DFT results

At the r²SCAN level, CeSi (Pnma) shows a formation energy of -0.7 eV/atom.
According to r²SCAN, ZrFe$_{5}$Si$_{3}$ (P2$_{1}$/m) has a formation energy of -0.4 eV/atom.